Simulation summary

formula; symmetry; theory; result
FrNdS2O8; P-3, no. 147; r2SCAN; "electron effective mass in the ab plane 1.6 m_e; effective mass of electrons along the crystallographic c axis 3.2 m_e"
Pb2SrRb3F9; P-3m1, no. 164; r2SCAN; "shortest Pb–F bond length 2.37 Å; shortest Sr–F bond length 2.37 Å; shortest Rb–F bond length 3.01 Å"
ScRh6Ga5; Cmmm; r2SCAN; "Sc-3d N(EF) per eV per Sc atom 0.22; Rh-4d N(EF) per eV per Rh atom 0.40; Ga-4s N(EF) per eV per Ga atom 0.013; Ga-4p N(EF) per eV per Ga atom 0.17"
Rh4Hf3; R-3, no. 148; r2SCAN; formation enthalpy -0.94 eV atom⁻¹